La2Ti2O7 (P21) by BLYP → electronic permittivity 5.26
CdCl2-type NiI2 (No. 166) by PBE0 → electronic permittivity 4.63
NaBa4Sb3O12 (Im-3m) by HSE → electronic permittivity 3.79
Cr2O3 (No. 167), on the r2SCAN+U structure by GGA-PBEsol (remark: on the structure from r²SCAN+U) → electronic permittivity 10.6; vs expt.: electronic permittivity 6.5 (from n squared)